Calculated properties

MoO2Cl2 on Mo(110) with one threefold-hollow O per two surface Mo atoms in a (2×1) arrangement, non-dissociative adsorption, θ = 0.89 nm⁻²
functional: r²SCAN+rVV10
remark: partly dissociated, with a bond stretched by over 18%
shortest bond from adsorbate Mo to surface Mo: 2.63 Å
shortest bond from adsorbate O to surface Mo: 2.04 Å
shortest bond from adsorbate Mo to surface O: 2.10 Å
largest change in Mo-O bond length on adsorption: 0.393 Å
largest change in Mo-Cl bond length on adsorption: 0.023 Å

Mo(HBr)N adsorbed on Mo/N-terminated β-Mo2N(001)
functional: rev-vdW-DF2
shortest bond from adsorbate Mo to surface Mo: 2.43 Å
shortest bond from adsorbate N to surface Mo: 2.08 Å
Mo-Br bond length within the adsorbate: 2.63 Å
Br-H bond length within the adsorbate: 1.48 Å
Mo-N bond length within the adsorbate: 1.83 Å